Crystal & Space group & Case & Theory & Remark & Result \\
\hline
C & No. 227 & sodium at a substitutional site, spin-polarized, total moment 2 μB at charge state -1 and 1 μB at charge state -2 & HSE06 & the spin is unsure & (1−/2−) charge transition level above the VBM 4.06 eV; (1−/2−) charge transition level below the CBM 1.23 eV \\
breaking of the zinc–oxygen bond by aqueous HF$_2$⁻ in the Zn(OH)(H$_2$O)$_2$–OGa(OH)$_2$(H$_2$O) cluster model of indium, gallium, zinc or tin oxide (for example IGZO or ITO) & - & with 3 extra explicit water molecules and 1 M etchant, route where the new group first attaches to the metal & r²SCAN-D4/SMD//B3LYP-D4 & this method missed its lab check; in ωB97M-V/SMD it lies below a neighboring minimum, so is no barrier from that side; includes the metal's uptake of water; the metal may hold too few waters; forms with a further bridge, which can be much lower, were left out & Gibbs free energy change from the isolated reactants to transition state 3 (zinc–oxygen bond scission) at 25 °C -20.9 kJ/mol \\
V$_2$N & No. 162 & interstitial fluorine, p(HF) = p(H$_2$) = 1 bar, assuming no compound formation & r²SCAN+rVV10 on rescaled r²SCAN geometries & not checked against measurements & log₁₀ solubility of F (F/host atomic ratio) at 100 °C -31.8; log₁₀ solubility of F (F/host atomic ratio) at 400 °C -20.0; log₁₀ solubility of F (F/host atomic ratio) at 800 °C -14.4 \\
4H-SiC(000-1), with one H on each top C atom & - & O atom (in HO2; bonded to H and O) of reacted O2 (turned into HO2 (with H from the slab, on C)), coverage 1.02 per nm² & r²SCAN on r²SCAN+rVV10 geometries & other products may be lower & ground-state QTAIM charge of O -0.70 e \\